Computed values

formula  symmetry  theory  remark  maximum zone-center phonon frequency (no LO-TO splitting) [cm-1]
LaPdCuSn2  P21/m  PET-OMat-S (machine-learned potential)  without LO-TO splitting  194
tetragonal NiAu₈  I4/mmm  EAM (force field)  without LO-TO splitting  142
hexagonal Ta₂Co₃Sn  P6₃/mmc  PET-OMat-S (machine-learned potential)  without LO-TO splitting  354
orthorhombic Ti₂MoGe₂Si₄  C222  GGA-PBEsol  without LO-TO splitting  406
monoclinic CoMnS₃  P2₁/m  r²SCAN  doubtful; without LO-TO splitting  361
monoclinic ordered In₀.₈₇₅Ga₀.₁₂₅Se₀.₆₂₅S₀.₃₇₅  Pm  SevenNet-0+D3(BJ) (machine-learned potential)  without LO-TO splitting  272
LaGaSbBi  C2221  GGA-PBEsol  without LO-TO splitting  207
Cd4SSe2Te  I-42m  PET-OMAD-S (machine-learned potential)  without LO-TO splitting  262
rhombohedral Ta₂Co₃Au₂  R3̄m  GGA-PBEsol  without LO-TO splitting  246
Ni3In4  C2/m  GGA-PBEsol  without LO-TO splitting  230
orthorhombic Sc₃Ir₂Co  Cmmm  GGA-PBEsol  without LO-TO splitting  351
rhombohedral Co₃Al₄  R3m  SevenNet-l3i5 (machine-learned potential)  without LO-TO splitting  346